We ran PBEsol, harmonic on L10 AuCu (P4/mmm, #123) and found that its minimum PBEsol ω_opt at Γ (< 0 if imaginary) is 152 cm⁻¹, its GGA-PBEsol frequency of the top Gamma-point phonon excluding the LO shift is 204 cm⁻¹, its lowest phonon frequency at cell-doubling q-points (PBEsol, negative if imaginary) is -13 cm⁻¹, its most negative phonon frequency (PBEsol, 0 if no imaginary modes) is -13 cm⁻¹ and its highest phonon frequency calculated with PBEsol is 212 cm⁻¹.